Relaxed structures from a DFT study of N on Si's site at the 90° Shockley partial in Si (Fd-3m)

They can include metastable forms and reference structures, such as a clean host or a free molecule. Learned potentials proposed many of the starting structures, and made any amorphous part.

The defect in the dipole's cell (NSi575, charge +1), relaxed in r2SCAN:
576
Lattice="18.8433 -18.9121 -0.0004 21.0148 18.9121 -0.0003 0 0 15.3992" pbc="T T T"
Si 23.083 -12.989 0.045
Si 18.673 -12.198 0.042
Si 25.255 -12.154 0.036
Si 11.93 -9.848 0.035
Si 18.642 -9.837 -0.001
Si 14.17 -9.046 0.001
Si 9.705 -5.786 0.048
Si 26.256 9.052 0
Si 28.494 9.856 0.034
Si 15.171 12.162 0.024
Si 21.75 12.211 0.041
Si 17.335 13.006 0.048
Si 21.007 -16.149 0.105
Si 16.556 -15.346 0.097
Si 16.457 -12.986 0.051
Si 7.473 -6.655 0.053
Si 9.694 -3.369 0.067
Si 31.781 -2.891 0.107
Si 5.059 -2.747 0.112
Si 35.359 2.759 0.112
Si 8.647 2.905 0.129
Si 30.736 3.371 0.074
Si 4.34 3.571 0.103
Si 30.722 5.791 0.051
Si 32.951 6.663 0.054
Si 23.966 12.996 0.051
Si 17.182 15.354 0.13
Si 23.861 15.358 0.097
Si 19.373 16.159 0.122
Si 37.94 -0.391 0.199
Si 2.477 0.405 0.198
Si 4.735 -0.39 0.264
Si 35.686 0.404 0.261
Si 31.356 -0.616 0.528
Si 9.089 0.625 0.533
Si 11.361 0.634 1.421
Si 29.119 -0.706 1.523
Si 15.745 -0.389 1.687
Si 22.416 -0.384 1.749
Si 18.009 0.398 1.748
Si 24.677 0.404 1.689
Si 26.366 -5.928 1.845
Si 13.151 -3.469 1.822
Si 19.907 -3.539 1.821
Si 15.454 -2.735 1.815
Si 22.145 -2.733 1.811
Si 18.286 2.747 1.81
Si 24.975 2.749 1.817
Si 11.776 2.916 1.781
Si 27.277 3.475 1.824
Si 13.988 3.608 1.798
Si 20.523 3.552 1.822
Si 14.049 5.95 1.84
Si 15.294 -9.837 1.93
Si 21.95 -9.841 1.919
Si 28.519 -9.781 1.865
Si 17.526 -9.052 1.917
Si 24.148 -9.033 1.907
Si 17.559 -6.688 1.873
Si 24.161 -6.694 1.867
Si 30.706 -6.671 1.905
Si 13.085 -5.851 1.879
Si 19.792 -5.897 1.863
Si 26.519 -3.603 1.881
Si 20.631 5.911 1.863
Si 27.342 5.858 1.879
Si 16.258 6.707 1.862
Si 22.865 6.7 1.874
Si 9.687 6.812 1.862
Si 16.28 9.05 1.904
Si 22.898 9.063 1.917
Si 25.131 9.843 1.931
Si 11.873 9.891 1.906
Si 18.476 9.855 1.916
Si 17.697 -16.139 2.029
Si 19.894 -15.345 2.023
Si 13.091 -13.018 1.985
Si 19.788 -12.99 1.974
Si 15.318 -12.209 1.97
Si 21.986 -12.194 1.964
Si 10.815 -9.024 1.96
Si 10.827 -6.618 1.961
Si 32.921 -5.996 1.954
Si 6.316 -5.886 1.984
Si 6.24 -3.512 2.023
Si 28.791 -3.02 2.049
Si 8.463 -2.646 2.03
Si 31.961 2.652 2.036
Si 5.44 2.775 2.039
Si 34.183 3.521 2.025
Si 7.568 3.67 2.042
Si 7.51 6.004 1.968
Si 29.598 6.628 1.96
Si 29.61 9.034 1.96
Si 18.438 12.208 1.963
Si 25.105 12.216 1.97
Si 20.635 13.004 1.973
Si 20.519 15.36 2.022
Si 22.719 16.154 2.029
Si 32.755 -3.683 2.056
Si 34.901 -2.76 2.081
Si 1.407 -0.396 2.118
Si 39.013 0.412 2.116
Si 34.622 -0.405 2.215
Si 5.804 0.426 2.212
Si 8.085 -0.307 2.392
Si 32.35 0.312 2.386
Si 12.375 -0.299 3.417
Si 28.037 0.323 3.419
Si 25.748 -0.395 3.591
Si 14.669 0.414 3.587
Si 16.557 -3.534 3.747
Si 23.196 -3.532 3.741
Si 18.822 -2.748 3.744
Si 25.414 -2.738 3.722
Si 12.026 -2.642 3.739
Si 19.085 -0.396 3.68
Si 21.34 0.411 3.681
Si 28.4 2.66 3.743
Si 14.996 2.76 3.715
Si 21.609 2.762 3.744
Si 17.22 3.542 3.739
Si 23.871 3.548 3.747
Si 10.773 3.764 3.732
Si 18.637 -9.839 3.847
Si 25.261 -9.772 3.835
Si 20.852 -9.047 3.836
Si 27.474 -8.976 3.79
Si 14.198 -6.664 3.809
Si 20.879 -6.689 3.794
Si 27.481 -6.625 3.772
Si 16.453 -5.897 3.794
Si 23.093 -5.886 3.783
Si 29.647 -5.684 3.78
N 29.664 -3.735 3.775
Si 17.324 5.899 3.782
Si 23.972 5.91 3.794
Si 10.779 6.069 3.771
Si 19.539 6.7 3.793
Si 26.228 6.669 3.81
Si 12.992 6.757 3.768
Si 12.996 9.081 3.788
Si 19.57 9.059 3.836
Si 15.198 9.838 3.833
Si 21.785 9.851 3.847
Si 16.558 -15.347 3.946
Si 16.456 -12.987 3.901
Si 23.099 -12.968 3.895
Si 18.671 -12.199 3.892
Si 25.276 -12.12 3.885
Si 11.93 -9.848 3.885
Si 14.169 -9.046 3.851
Si 7.474 -6.655 3.904
Si 9.705 -5.786 3.898
Si 9.694 -3.369 3.919
Si 31.462 -3.022 3.929
Si 30.727 3.381 3.916
Si 30.719 5.798 3.897
Si 32.95 6.664 3.903
Si 26.257 9.053 3.852
Si 28.495 9.856 3.885
Si 15.165 12.17 3.884
Si 21.751 12.211 3.891
Si 17.337 13.001 3.893
Si 23.967 12.997 3.901
Si 17.222 15.352 3.95
Si 23.862 15.358 3.946
Si 21.015 -16.141 3.955
Si 5.06 -2.746 3.961
Si 37.943 -0.39 4.048
Si 2.481 0.41 4.048
Si 35.363 2.759 3.96
Si 8.648 2.903 3.978
Si 4.349 3.585 3.953
Si 19.401 16.164 3.953
Si 4.737 -0.389 4.113
Si 35.687 0.404 4.116
Si 31.298 -0.683 4.328
Si 9.089 0.624 4.383
Si 29.061 -0.683 5.216
Si 11.361 0.634 5.272
Si 28.778 -3.025 5.359
Si 15.745 -0.388 5.537
Si 24.676 0.406 5.54
Si 26.51 -3.62 5.579
Si 22.415 -0.384 5.6
Si 18.009 0.398 5.599
Si 11.776 2.917 5.631
Si 13.989 3.608 5.648
Si 28.522 -9.781 5.71
Si 17.558 -6.689 5.725
Si 24.153 -6.699 5.711
Si 30.715 -6.684 5.668
Si 13.085 -5.851 5.729
Si 19.792 -5.898 5.715
Si 26.358 -5.939 5.69
Si 13.151 -3.469 5.673
Si 19.906 -3.539 5.676
Si 15.454 -2.735 5.667
Si 22.145 -2.733 5.664
Si 18.286 2.747 5.661
Si 24.973 2.75 5.667
Si 27.274 3.474 5.676
Si 20.523 3.552 5.673
Si 14.049 5.95 5.687
Si 20.631 5.911 5.714
Si 27.341 5.857 5.733
Si 16.258 6.707 5.711
Si 22.865 6.699 5.725
Si 9.688 6.812 5.704
Si 11.88 9.882 5.672
Si 13.086 -13.026 5.833
Si 19.787 -12.991 5.821
Si 15.314 -12.214 5.819
Si 21.985 -12.195 5.812
Si 15.292 -9.84 5.78
Si 21.948 -9.843 5.764
Si 17.524 -9.054 5.768
Si 10.814 -9.024 5.811
Si 24.144 -9.037 5.754
Si 10.827 -6.618 5.812
Si 32.917 -5.979 5.817
Si 6.317 -5.886 5.835
Si 32.744 -3.659 5.827
Si 34.903 -2.761 5.838
Si 7.51 6.004 5.815
Si 29.598 6.626 5.812
Si 16.28 9.05 5.753
Si 29.61 9.033 5.811
Si 22.898 9.063 5.768
Si 25.131 9.844 5.782
Si 18.476 9.855 5.765
Si 18.437 12.209 5.811
Si 25.105 12.216 5.82
Si 20.635 13.004 5.821
Si 17.696 -16.14 5.878
Si 19.894 -15.346 5.872
Si 6.24 -3.513 5.873
Si 8.463 -2.646 5.881
Si 31.952 2.624 5.86
Si 5.44 2.775 5.888
Si 34.173 3.509 5.867
Si 7.568 3.67 5.889
Si 20.518 15.359 5.869
Si 22.719 16.153 5.878
Si 1.408 -0.397 5.965
Si 34.599 -0.417 6.049
Si 39.014 0.412 5.965
Si 5.804 0.426 6.062
Si 8.085 -0.307 6.243
Si 32.303 0.264 6.206
Si 12.375 -0.299 7.268
Si 28.059 0.249 7.255
Si 25.762 -0.407 7.429
Si 14.67 0.414 7.438
Si 29.655 -3.754 7.486
Si 25.508 -2.75 7.527
Si 19.086 -0.396 7.531
Si 21.342 0.41 7.533
Si 27.421 -9.046 7.639
Si 20.887 -6.687 7.643
Si 27.427 -6.727 7.618
Si 29.645 -6.049 7.624
Si 16.453 -5.897 7.645
Si 23.104 -5.885 7.632
Si 16.557 -3.533 7.599
Si 23.259 -3.533 7.562
Si 18.822 -2.747 7.596
Si 12.027 -2.642 7.591
Si 28.413 2.613 7.568
Si 14.996 2.759 7.564
Si 21.61 2.761 7.595
Si 17.221 3.542 7.59
Si 23.872 3.546 7.599
Si 10.773 3.768 7.58
Si 17.324 5.899 7.631
Si 23.972 5.909 7.645
Si 10.778 6.075 7.618
Si 19.539 6.7 7.644
Si 12.987 6.78 7.602
Si 12.983 9.112 7.612
Si 16.455 -12.989 7.749
Si 23.083 -12.989 7.744
Si 18.672 -12.2 7.74
Si 25.255 -12.155 7.735
Si 11.93 -9.851 7.734
Si 18.64 -9.839 7.696
Si 25.225 -9.822 7.685
Si 14.169 -9.047 7.701
Si 20.857 -9.046 7.685
Si 14.198 -6.665 7.659
Si 9.705 -5.786 7.749
Si 30.721 5.783 7.742
Si 26.228 6.669 7.662
Si 19.57 9.059 7.686
Si 26.256 9.052 7.703
Si 15.194 9.84 7.678
Si 21.785 9.85 7.698
Si 28.494 9.856 7.735
Si 15.168 12.17 7.735
Si 21.75 12.211 7.74
Si 17.335 13.006 7.739
Si 21.007 -16.15 7.805
Si 16.553 -15.349 7.793
Si 7.473 -6.655 7.755
Si 9.694 -3.369 7.77
Si 31.767 -2.894 7.817
Si 5.059 -2.747 7.811
Si 35.355 2.755 7.805
Si 8.648 2.905 7.826
Si 30.734 3.359 7.756
Si 4.34 3.57 7.803
Si 32.949 6.66 7.752
Si 23.966 12.996 7.751
Si 17.182 15.354 7.77
Si 23.861 15.357 7.795
Si 19.373 16.16 7.784
Si 37.931 -0.393 7.889
Si 2.478 0.404 7.898
Si 4.736 -0.39 7.962
Si 35.67 0.397 7.953
Si 31.328 -0.619 8.229
Si 9.089 0.625 8.233
Si 29.068 -0.636 9.133
Si 11.36 0.636 9.121
Si 28.65 -2.914 9.433
Si 15.747 -0.385 9.39
Si 22.428 -0.387 9.446
Si 24.691 0.396 9.386
Si 26.371 -5.928 9.539
Si 26.443 -3.592 9.495
Si 13.154 -3.469 9.525
Si 19.932 -3.539 9.513
Si 15.459 -2.733 9.521
Si 22.181 -2.737 9.494
Si 18.013 0.398 9.452
Si 18.287 2.747 9.513
Si 24.981 2.741 9.512
Si 11.775 2.92 9.48
Si 27.287 3.45 9.513
Si 20.525 3.55 9.526
Si 13.986 3.618 9.492
Si 14.044 5.961 9.527
Si 15.296 -9.836 9.63
Si 21.946 -9.844 9.616
Si 28.518 -9.795 9.562
Si 17.529 -9.051 9.616
Si 24.142 -9.038 9.605
Si 30.737 -6.783 9.561
Si 17.563 -6.686 9.573
Si 24.165 -6.695 9.562
Si 13.086 -5.851 9.58
Si 19.799 -5.897 9.563
Si 27.347 5.84 9.574
Si 20.631 5.91 9.566
Si 16.256 6.708 9.559
Si 22.865 6.697 9.577
Si 9.684 6.802 9.557
Si 16.276 9.051 9.6
Si 22.897 9.061 9.619
Si 11.899 9.816 9.559
Si 25.131 9.839 9.635
Si 18.472 9.858 9.612
Si 17.691 -16.143 9.726
Si 19.889 -15.349 9.721
Si 13.093 -13.017 9.683
Si 19.785 -12.993 9.672
Si 15.32 -12.207 9.669
Si 21.983 -12.198 9.663
Si 10.815 -9.027 9.66
Si 10.828 -6.62 9.661
Si 32.916 -5.985 9.664
Si 6.315 -5.887 9.685
Si 32.849 -3.657 9.73
Si 6.236 -3.513 9.725
Si 34.973 -2.759 9.731
Si 8.46 -2.647 9.731
Si 31.961 2.655 9.725
Si 5.437 2.77 9.738
Si 34.181 3.522 9.719
Si 7.566 3.663 9.74
Si 7.506 5.994 9.666
Si 29.6 6.618 9.657
Si 29.611 9.027 9.658
Si 18.436 12.212 9.659
Si 25.104 12.214 9.672
Si 20.633 13.005 9.669
Si 20.503 15.359 9.707
Si 22.708 16.15 9.72
Si 1.401 -0.4 9.812
Si 39.005 0.408 9.81
Si 34.615 -0.414 9.909
Si 5.802 0.423 9.912
Si 8.084 -0.307 10.092
Si 32.338 0.319 10.082
Si 12.373 -0.296 11.117
Si 28.057 0.298 11.134
Si 25.764 -0.4 11.292
Si 14.666 0.423 11.287
Si 29.647 -3.751 11.43
Si 16.575 -3.533 11.447
Si 23.221 -3.53 11.44
Si 18.85 -2.75 11.445
Si 25.442 -2.739 11.417
Si 12.025 -2.641 11.439
Si 19.096 -0.398 11.381
Si 21.355 0.403 11.383
Si 28.409 2.64 11.442
Si 14.99 2.773 11.415
Si 21.617 2.755 11.444
Si 17.218 3.545 11.439
Si 23.881 3.537 11.448
Si 10.772 3.764 11.432
Si 18.639 -9.839 11.547
Si 25.224 -9.825 11.534
Si 20.854 -9.046 11.536
Si 27.419 -9.049 11.489
Si 14.202 -6.663 11.508
Si 20.889 -6.688 11.493
Si 27.424 -6.731 11.469
Si 29.64 -6.05 11.47
Si 16.458 -5.896 11.494
Si 23.105 -5.885 11.483
Si 17.319 5.9 11.481
Si 23.976 5.901 11.495
Si 10.777 6.069 11.471
Si 26.236 6.648 11.512
Si 12.995 6.749 11.468
Si 19.535 6.703 11.493
Si 12.998 9.067 11.488
Si 19.564 9.062 11.535
Si 15.196 9.834 11.532
Si 21.781 9.852 11.547
Si 16.555 -15.348 11.644
Si 16.456 -12.988 11.6
Si 23.08 -12.991 11.594
Si 18.672 -12.2 11.591
Si 25.253 -12.158 11.585
Si 11.932 -9.848 11.584
Si 14.172 -9.045 11.551
Si 7.473 -6.659 11.603
Si 9.704 -5.787 11.598
Si 9.693 -3.369 11.618
Si 30.733 3.377 11.616
Si 30.722 5.793 11.597
Si 32.952 6.664 11.602
Si 26.26 9.038 11.553
Si 28.495 9.851 11.584
Si 15.17 12.166 11.581
Si 21.747 12.213 11.591
Si 17.34 13.003 11.593
Si 23.963 12.997 11.6
Si 17.232 15.353 11.648
Si 23.846 15.357 11.645
Si 21.004 -16.152 11.654
Si 31.769 -2.889 11.664
Si 5.049 -2.749 11.661
Si 37.94 -0.393 11.745
Si 2.473 0.402 11.746
Si 35.358 2.758 11.658
Si 8.646 2.901 11.677
Si 4.337 3.568 11.652
Si 19.407 16.162 11.653
Si 4.732 -0.391 11.812
Si 35.684 0.403 11.809
Si 31.337 -0.614 12.075
Si 9.089 0.623 12.084
Si 29.077 -0.639 12.993
Si 11.36 0.635 12.973
Si 15.746 -0.385 13.234
Si 24.698 0.395 13.249
Si 22.433 -0.388 13.307
Si 18.011 0.398 13.296
Si 11.774 2.919 13.333
Si 28.517 -9.794 13.412
Si 30.738 -6.783 13.402
Si 17.565 -6.686 13.424
Si 24.166 -6.694 13.413
Si 13.086 -5.85 13.427
Si 19.801 -5.896 13.415
Si 26.371 -5.926 13.391
Si 26.444 -3.591 13.356
Si 13.154 -3.469 13.369
Si 19.934 -3.538 13.384
Si 28.652 -2.91 13.371
Si 15.458 -2.733 13.36
Si 22.184 -2.737 13.381
Si 18.287 2.748 13.359
Si 24.983 2.739 13.372
Si 27.29 3.441 13.39
Si 13.984 3.618 13.355
Si 20.524 3.55 13.37
Si 27.349 5.834 13.441
Si 20.631 5.91 13.411
Si 14.042 5.963 13.402
Si 16.256 6.706 13.413
Si 22.865 6.697 13.422
Si 9.683 6.803 13.408
Si 11.899 9.816 13.413
Si 13.094 -13.015 13.534
Si 19.785 -12.992 13.522
Si 15.321 -12.207 13.519
Si 21.983 -12.197 13.513
Si 15.297 -9.835 13.48
Si 21.946 -9.843 13.466
Si 10.815 -9.026 13.51
Si 17.53 -9.05 13.468
Si 24.142 -9.037 13.454
Si 10.827 -6.619 13.51
Si 32.917 -5.985 13.508
Si 6.315 -5.887 13.533
Si 7.506 5.995 13.516
Si 29.6 6.621 13.513
Si 16.277 9.048 13.454
Si 29.611 9.029 13.511
Si 22.897 9.062 13.465
Si 25.13 9.841 13.478
Si 18.471 9.857 13.468
Si 18.435 12.212 13.514
Si 25.104 12.215 13.518
Si 20.632 13.004 13.524
Si 17.693 -16.142 13.578
Si 19.891 -15.348 13.572
Si 32.853 -3.657 13.57
Si 6.235 -3.513 13.571
Si 34.976 -2.758 13.586
Si 8.46 -2.647 13.579
Si 31.962 2.658 13.579
Si 5.436 2.77 13.588
Si 34.183 3.524 13.572
Si 7.565 3.663 13.59
Si 20.503 15.359 13.582
Si 22.708 16.15 13.585
Si 1.404 -0.4 13.667
Si 39.011 0.41 13.665
Si 34.62 -0.412 13.76
Si 5.801 0.423 13.761
Si 8.082 -0.307 13.942
Si 32.342 0.321 13.93
Si 12.375 -0.299 14.966
Si 28.087 0.235 15.025
Si 14.669 0.414 15.136
Si 19.086 -0.396 15.228
Si 25.778 -0.405 15.156
Si 21.342 0.41 15.229
Si 27.42 -9.044 15.339
Si 20.891 -6.685 15.345
Si 27.426 -6.725 15.323
Si 29.646 -6.051 15.317
Si 16.454 -5.896 15.342
Si 23.108 -5.884 15.335
Si 16.557 -3.533 15.294
Si 23.264 -3.531 15.321
Si 18.822 -2.747 15.291
Si 25.513 -2.744 15.309
Si 12.027 -2.642 15.287
Si 28.421 2.604 15.321
Si 14.996 2.759 15.264
Si 21.611 2.761 15.293
Si 17.221 3.542 15.288
Si 23.873 3.546 15.297
Si 10.773 3.768 15.284
Si 17.323 5.899 15.331
Si 23.972 5.909 15.343
Si 10.777 6.075 15.324
Si 19.539 6.7 15.342
Si 12.984 6.784 15.336
Si 25.225 -9.821 15.384
Si 20.859 -9.044 15.388
Si 14.199 -6.664 15.357
Si 29.656 -3.757 15.376
Si 26.228 6.669 15.358
Si 12.979 9.117 15.369
Si 19.57 9.059 15.384
Si 15.194 9.834 15.384
Si 21.785 9.85 15.396
